When zinc-blende SeZn (+2% biaxial strain parallel to (111)) is calculated with rSCAN, the lowest optical phonon at the zone centre (negative if imaginary) is 194.4 cm⁻¹.
When CdPb3 in No. 221 is calculated with MACE-MPA-0 (machine-learned potential), the energy of mixing from Pb and Cd in the Fm-3m structure is 31.71 meV/atom.